{"compound": "near-interface Al_In plus H in an a-Al₂O₃/a-In₃GaZn₂O₈ stack", "system": "2.3 Å into the amorphous In3GaZn2O8 from interface 1", "method": "HSE06", "remark": "one site in one model; one charge is only metastable; the glass itself may hold the carrier; this method missed its lab check", "transition level above valence band of amorphous In3GaZn2O8 (+1/-1) [eV]": 3.16, "transition level above valence band of amorphous In3GaZn2O8 (0/-1) [eV]": 2.40}
{"compound": "an O vacancy near the interface of amorphous HfO2 on amorphous In3GaZn2O8", "system": "2.9 Å into the amorphous In3GaZn2O8 from interface 1, at a site bonded to 2 Ga + 2 In", "method": "HSE06", "remark": "one site in one model; one charge is only metastable; the glass itself may hold the carrier; a charge may be bound only by the small cell; this method missed its lab check", "transition level above valence band of amorphous In3GaZn2O8 (+1/0) [eV]": 2.33, "transition level below conduction band of amorphous In3GaZn2O8 (+1/0) [eV]": -0.07, "transition level above valence band of amorphous HfO2 (+1/0) [eV]": 2.63, "transition level below conduction band of amorphous HfO2 (+1/0) [eV]": 2.93}